DFT results

crystal & system & method & remark & integrated s spin density within the atom's PAW sphere [electrons] & p-projected spin density integrated over the atomic PAW sphere [electrons] & d-orbital spin population in the atom's PAW sphere [electrons] \\
\hline
amorphous InGaZnO4 & Ga atom (neighbours O at 1.89, 1.93, 1.99, 2.03, 2.05 and 2.11 Å; nearest metal Ga at 2.86 Å; 4.51 Å from the defect) at an O vacancy (charge +1; the missing O was bonded to 2 Ga and 1 Zn; nearest metals Ga at 1.7 Å, Ga at 1.8 Å, Zn at 2.0 Å, In at 3.7 Å and Zn at 3.8 Å) & DFT (r2SCAN) & a learned potential made the glass; this form is never the stable one in HSE06 & 0.002 & 0.001 & 0.001 \\